Simulation summary

Sc5BiSe4 (Immm), (010) facet, 8.3 Å thick layer / HSEsol (remark: doubtful: it includes the strain energy of another functional's geometry) / surface energy per unit area: 0.47 J m-2
Mg4IrRhGe2 (P-6m2) / r2SCAN / unit-cell parameter a: 4.269 Å / c-axis lattice parameter: 8.761 Å / ρ_calc: 6.456 g/cm3 / avg. NN distance rNN: 2.664 Å / shortest interatomic distance d_min: 2.465 Å